DFT results

Within r2SCAN meta-GGA, La2Pd5Ag [I4/mmm] is found to have a bare plasma frequency ω$_{pl}$ of 4.20 eV, a square root of the mean-square Fermi velocity of 9.32 ×10⁵ m/s, a ρ$_{0λ}$ product of 26.2 ×10⁻¹⁶ Ω m², a minimum plasma energy ħω_p of 4.02 eV, a maximum plasma energy ħω_p of 4.28 eV and a ρλ along the most favorable axis of 25.2 ×10⁻¹⁶ Ω m².
Within r2SCAN meta-GGA, orthorhombic SrAu$_{3}$Ga$_{3}$ [Pmmn, #59] is found to have a bare plasma frequency ω$_{pl}$ of 4.77 eV, a square root of the mean-square Fermi velocity of 7.21 ×10⁵ m/s, a ρ$_{0λ}$ product of 16.6 ×10⁻¹⁶ Ω m², a minimum plasma energy ħω_p of 4.29 eV, a maximum plasma energy ħω_p of 5.44 eV and a ρλ along the most favorable axis of 12.7 ×10⁻¹⁶ Ω m².
orthorhombic ScInSn [Cmcm, #63] was studied in r2SCAN meta-GGA, where its bare plasma frequency ω$_{pl}$ equals 4.72 eV, its square root of the mean-square Fermi velocity equals 5.96 ×10⁵ m/s, its ρ$_{0λ}$ product equals 15.2 ×10⁻¹⁶ Ω m², its minimum plasma energy ħω_p equals 3.97 eV, its maximum plasma energy ħω_p equals 5.95 eV and its ρλ along the most favorable axis equals 10.5 ×10⁻¹⁶ Ω m².
Sr2Au7Ge [P-4m2] was studied in r2SCAN meta-GGA, where its bare plasma frequency ω$_{pl}$ equals 4.22 eV, its square root of the mean-square Fermi velocity equals 7.20 ×10⁵ m/s, its ρ$_{0λ}$ product equals 21.0 ×10⁻¹⁶ Ω m², its minimum plasma energy ħω_p equals 3.20 eV, its maximum plasma energy ħω_p equals 4.64 eV and its ρλ along the most favorable axis equals 17.4 ×10⁻¹⁶ Ω m².
Ta2Ni3Ge [P63/mmc] was studied in r2SCAN meta-GGA, where its bare plasma frequency ω$_{pl}$ equals 3.20 eV, its square root of the mean-square Fermi velocity equals 3.19 ×10⁵ m/s, its ρ$_{0λ}$ product equals 16.4 ×10⁻¹⁶ Ω m², its minimum plasma energy ħω_p equals 2.80 eV, its maximum plasma energy ħω_p equals 3.89 eV and its ρλ along the most favorable axis equals 12.1 ×10⁻¹⁶ Ω m².
rhombohedral NiAu$_{2}$Sn$_{4}$ [R$\bar{3}$m, #166] was studied in r2SCAN meta-GGA, where its bare plasma frequency ω$_{pl}$ equals 5.74 eV, its square root of the mean-square Fermi velocity equals 7.62 ×10⁵ m/s, its ρ$_{0λ}$ product equals 12.4 ×10⁻¹⁶ Ω m², its minimum plasma energy ħω_p equals 5.04 eV, its maximum plasma energy ħω_p equals 6.06 eV and its ρλ along the most favorable axis equals 11.0 ×10⁻¹⁶ Ω m².
SrPd3B [I4mm] was studied in r2SCAN meta-GGA, where its bare plasma frequency ω$_{pl}$ equals 4.16 eV, its square root of the mean-square Fermi velocity equals 5.52 ×10⁵ m/s, its ρ$_{0λ}$ product equals 17.4 ×10⁻¹⁶ Ω m², its minimum plasma energy ħω_p equals 3.68 eV, its maximum plasma energy ħω_p equals 4.99 eV and its ρλ along the most favorable axis equals 12.1 ×10⁻¹⁶ Ω m².
Within r2SCAN meta-GGA, hexagonal CaAl$_{5}$ [P6/mmm, #191] is found to have a bare plasma frequency ω$_{pl}$ of 6.59 eV, a square root of the mean-square Fermi velocity of 9.40 ×10⁵ m/s, a ρ$_{0λ}$ product of 11.3 ×10⁻¹⁶ Ω m², a minimum plasma energy ħω_p of 6.03 eV, a maximum plasma energy ħω_p of 7.59 eV and a ρλ along the most favorable axis of 8.82 ×10⁻¹⁶ Ω m².
Within r2SCAN meta-GGA, CaMgPtIn [Amm2] is found to have a bare plasma frequency ω$_{pl}$ of 4.01 eV, a square root of the mean-square Fermi velocity of 6.31 ×10⁵ m/s, a ρ$_{0λ}$ product of 20.2 ×10⁻¹⁶ Ω m², a minimum plasma energy ħω_p of 3.21 eV, a maximum plasma energy ħω_p of 4.94 eV and a ρλ along the most favorable axis of 12.8 ×10⁻¹⁶ Ω m².
Within r2SCAN meta-GGA, monoclinic Sc$_{3}$SbS [C2/c, #15] is found to have a bare plasma frequency ω$_{pl}$ of 1.78 eV, a square root of the mean-square Fermi velocity of 1.91 ×10⁵ m/s, a ρ$_{0λ}$ product of 31.6 ×10⁻¹⁶ Ω m², a minimum plasma energy ħω_p of 1.56 eV, a maximum plasma energy ħω_p of 2.02 eV and a ρλ along the most favorable axis of 25.4 ×10⁻¹⁶ Ω m².
tetragonal Sr$_{2}$Pt$_{4}$AuAs$_{3}$ [P$\bar{4}$m2, #115] was studied in r2SCAN meta-GGA, where its bare plasma frequency ω$_{pl}$ equals 4.20 eV, its square root of the mean-square Fermi velocity equals 5.97 ×10⁵ m/s, its ρ$_{0λ}$ product equals 16.9 ×10⁻¹⁶ Ω m², its minimum plasma energy ħω_p equals 3.09 eV, its maximum plasma energy ħω_p equals 4.66 eV and its ρλ along the most favorable axis equals 13.6 ×10⁻¹⁶ Ω m².
Within r2SCAN meta-GGA, monoclinic Sc$_{2}$Ti$_{4}$Zn$_{3}$N$_{3}$ [C2/c, #15] is found to have a bare plasma frequency ω$_{pl}$ of 2.53 eV, a square root of the mean-square Fermi velocity of 3.07 ×10⁵ m/s, a ρ$_{0λ}$ product of 25.9 ×10⁻¹⁶ Ω m², a minimum plasma energy ħω_p of 1.46 eV, a maximum plasma energy ħω_p of 2.96 eV and a ρλ along the most favorable axis of 19.1 ×10⁻¹⁶ Ω m².
Within r2SCAN meta-GGA, Ta6Mo5Pd [Immm] is found to have a bare plasma frequency ω$_{pl}$ of 4.38 eV, a square root of the mean-square Fermi velocity of 5.27 ×10⁵ m/s, a ρ$_{0λ}$ product of 14.4 ×10⁻¹⁶ Ω m², a minimum plasma energy ħω_p of 4.11 eV, a maximum plasma energy ħω_p of 4.84 eV and a ρλ along the most favorable axis of 12.4 ×10⁻¹⁶ Ω m².
orthorhombic Mn$_{5}$Al [Cmmm, #65] was studied in r2SCAN meta-GGA, where its bare plasma frequency ω$_{pl}$ equals 3.58 eV, its square root of the mean-square Fermi velocity equals 3.43 ×10⁵ m/s, its ρ$_{0λ}$ product equals 14.2 ×10⁻¹⁶ Ω m², its minimum plasma energy ħω_p equals 3.57 eV, its maximum plasma energy ħω_p equals 3.60 eV and its ρλ along the most favorable axis equals 13.4 ×10⁻¹⁶ Ω m².
Within r2SCAN meta-GGA, CaPdAuGe2 [I-4m2] is found to have a bare plasma frequency ω$_{pl}$ of 5.37 eV, a square root of the mean-square Fermi velocity of 7.08 ×10⁵ m/s, a ρ$_{0λ}$ product of 13.2 ×10⁻¹⁶ Ω m², a minimum plasma energy ħω_p of 5.05 eV, a maximum plasma energy ħω_p of 5.94 eV and a ρλ along the most favorable axis of 11.6 ×10⁻¹⁶ Ω m².
tetragonal TiV$_{2}$B$_{2}$ [P4/mbm, #127] was studied in r2SCAN meta-GGA, where its bare plasma frequency ω$_{pl}$ equals 4.57 eV, its square root of the mean-square Fermi velocity equals 3.55 ×10⁵ m/s, its ρ$_{0λ}$ product equals 8.72 ×10⁻¹⁶ Ω m², its minimum plasma energy ħω_p equals 4.10 eV, its maximum plasma energy ħω_p equals 5.39 eV and its ρλ along the most favorable axis equals 6.08 ×10⁻¹⁶ Ω m².
Within r2SCAN+rVV10, PtSn2Bi2Se2 [C2/m] is found to have a bare plasma frequency ω$_{pl}$ of 3.29 eV, a square root of the mean-square Fermi velocity of 5.13 ×10⁵ m/s, a ρ$_{0λ}$ product of 25.0 ×10⁻¹⁶ Ω m², a minimum plasma energy ħω_p of 2.13 eV, a maximum plasma energy ħω_p of 3.92 eV and a ρλ along the most favorable axis of 18.0 ×10⁻¹⁶ Ω m².
YNi3Zn2 [Cmmm] was studied in r2SCAN meta-GGA, where its bare plasma frequency ω$_{pl}$ equals 4.32 eV, its square root of the mean-square Fermi velocity equals 3.71 ×10⁵ m/s, its ρ$_{0λ}$ product equals 11.0 ×10⁻¹⁶ Ω m², its minimum plasma energy ħω_p equals 3.76 eV, its maximum plasma energy ħω_p equals 5.25 eV and its ρλ along the most favorable axis equals 7.76 ×10⁻¹⁶ Ω m².
Within r2SCAN meta-GGA, orthorhombic ZrNiPt [Cmcm, #63] is found to have a bare plasma frequency ω$_{pl}$ of 3.73 eV, a square root of the mean-square Fermi velocity of 3.49 ×10⁵ m/s, a ρ$_{0λ}$ product of 13.8 ×10⁻¹⁶ Ω m², a minimum plasma energy ħω_p of 3.07 eV, a maximum plasma energy ħω_p of 4.05 eV and a ρλ along the most favorable axis of 12.0 ×10⁻¹⁶ Ω m².
Within r2SCAN meta-GGA, monoclinic Hf$_{5}$ZrN$_{3}$ [C2/m, #12] is found to have a bare plasma frequency ω$_{pl}$ of 3.96 eV, a square root of the mean-square Fermi velocity of 4.84 ×10⁵ m/s, a ρ$_{0λ}$ product of 15.6 ×10⁻¹⁶ Ω m², a minimum plasma energy ħω_p of 3.06 eV, a maximum plasma energy ħω_p of 5.28 eV and a ρλ along the most favorable axis of 8.98 ×10⁻¹⁶ Ω m².
Within r2SCAN meta-GGA, rhombohedral Rh$_{3}$In$_{3}$Sn [R$\bar{3}$m, #166] is found to have a bare plasma frequency ω$_{pl}$ of 4.52 eV, a square root of the mean-square Fermi velocity of 5.61 ×10⁵ m/s, a ρ$_{0λ}$ product of 14.3 ×10⁻¹⁶ Ω m², a minimum plasma energy ħω_p of 4.33 eV, a maximum plasma energy ħω_p of 4.61 eV and a ρλ along the most favorable axis of 13.8 ×10⁻¹⁶ Ω m².
rhombohedral Fe$_{3}$Te$_{4}$ [R$\bar{3}$, #148] was studied in r2SCAN meta-GGA, where its bare plasma frequency ω$_{pl}$ equals 2.31 eV, its square root of the mean-square Fermi velocity equals 3.45 ×10⁵ m/s, its ρ$_{0λ}$ product equals 35.0 ×10⁻¹⁶ Ω m², its minimum plasma energy ħω_p equals 2.15 eV, its maximum plasma energy ħω_p equals 2.39 eV and its ρλ along the most favorable axis equals 33.7 ×10⁻¹⁶ Ω m².
PtCuAu2 [R3m] was studied in r2SCAN meta-GGA, where its bare plasma frequency ω$_{pl}$ equals 7.16 eV, its square root of the mean-square Fermi velocity equals 9.22 ×10⁵ m/s, its ρ$_{0λ}$ product equals 9.04 ×10⁻¹⁶ Ω m², its minimum plasma energy ħω_p equals 6.26 eV, its maximum plasma energy ħω_p equals 7.58 eV and its ρλ along the most favorable axis equals 7.89 ×10⁻¹⁶ Ω m².
Li2NiPdH6 [Fm-3m] was studied in r2SCAN meta-GGA, where its bare plasma frequency ω$_{pl}$ equals 5.73 eV, its square root of the mean-square Fermi velocity equals 8.91 ×10⁵ m/s and its ρ$_{0λ}$ product equals 13.6 ×10⁻¹⁶ Ω m².
hexagonal Sc$_{3}$Ni$_{7}$B$_{2}$ [P6$_{3}$/mmc, #194] was studied in r2SCAN meta-GGA, where its bare plasma frequency ω$_{pl}$ equals 3.12 eV, its square root of the mean-square Fermi velocity equals 3.01 ×10⁵ m/s, its ρ$_{0λ}$ product equals 16.4 ×10⁻¹⁶ Ω m², its minimum plasma energy ħω_p equals 2.61 eV, its maximum plasma energy ħω_p equals 3.95 eV and its ρλ along the most favorable axis equals 11.6 ×10⁻¹⁶ Ω m².
Within r2SCAN meta-GGA, monoclinic Sc$_{2}$GaSn [P2$_{1}$/m, #11] is found to have a bare plasma frequency ω$_{pl}$ of 3.48 eV, a square root of the mean-square Fermi velocity of 3.89 ×10⁵ m/s, a ρ$_{0λ}$ product of 16.5 ×10⁻¹⁶ Ω m², a minimum plasma energy ħω_p of 2.34 eV, a maximum plasma energy ħω_p of 4.70 eV and a ρλ along the most favorable axis of 9.04 ×10⁻¹⁶ Ω m².
Within r2SCAN meta-GGA, YTi4Ir5 [P4/mmm] is found to have a bare plasma frequency ω$_{pl}$ of 3.67 eV, a square root of the mean-square Fermi velocity of 3.21 ×10⁵ m/s, a ρ$_{0λ}$ product of 12.6 ×10⁻¹⁶ Ω m², a minimum plasma energy ħω_p of 1.56 eV, a maximum plasma energy ħω_p of 4.36 eV and a ρλ along the most favorable axis of 8.97 ×10⁻¹⁶ Ω m².
Within r2SCAN meta-GGA, tetragonal In$_{2}$Al [I4/mcm, #140] is found to have a bare plasma frequency ω$_{pl}$ of 8.70 eV, a square root of the mean-square Fermi velocity of 13.0 ×10⁵ m/s, a ρ$_{0λ}$ product of 8.73 ×10⁻¹⁶ Ω m², a minimum plasma energy ħω_p of 8.61 eV, a maximum plasma energy ħω_p of 8.88 eV and a ρλ along the most favorable axis of 8.55 ×10⁻¹⁶ Ω m².
Within r2SCAN meta-GGA, YRh4P2 [P42/mnm] is found to have a bare plasma frequency ω$_{pl}$ of 4.11 eV, a square root of the mean-square Fermi velocity of 4.03 ×10⁵ m/s, a ρ$_{0λ}$ product of 12.4 ×10⁻¹⁶ Ω m², a minimum plasma energy ħω_p of 3.29 eV, a maximum plasma energy ħω_p of 5.39 eV and a ρλ along the most favorable axis of 7.50 ×10⁻¹⁶ Ω m².
monoclinic Ti$_{4}$Nb$_{2}$C$_{3}$Sb$_{3}$ [C2/c, #15] was studied in r2SCAN meta-GGA, where its bare plasma frequency ω$_{pl}$ equals 3.45 eV, its square root of the mean-square Fermi velocity equals 3.62 ×10⁵ m/s, its ρ$_{0λ}$ product equals 16.3 ×10⁻¹⁶ Ω m², its minimum plasma energy ħω_p equals 3.01 eV, its maximum plasma energy ħω_p equals 3.71 eV and its ρλ along the most favorable axis equals 14.2 ×10⁻¹⁶ Ω m².
La5Sn3 [I4/mcm] was studied in r2SCAN meta-GGA, where its bare plasma frequency ω$_{pl}$ equals 1.90 eV, its square root of the mean-square Fermi velocity equals 2.30 ×10⁵ m/s, its ρ$_{0λ}$ product equals 36.8 ×10⁻¹⁶ Ω m², its minimum plasma energy ħω_p equals 1.33 eV, its maximum plasma energy ħω_p equals 2.69 eV and its ρλ along the most favorable axis equals 21.3 ×10⁻¹⁶ Ω m².
monoclinic Pt$_{8}$Cu$_{2}$Sn [C2/m, #12] was studied in r2SCAN meta-GGA, where its bare plasma frequency ω$_{pl}$ equals 3.37 eV, its square root of the mean-square Fermi velocity equals 2.90 ×10⁵ m/s, its ρ$_{0λ}$ product equals 15.7 ×10⁻¹⁶ Ω m², its minimum plasma energy ħω_p equals 3.21 eV, its maximum plasma energy ħω_p equals 3.66 eV and its ρλ along the most favorable axis equals 14.7 ×10⁻¹⁶ Ω m².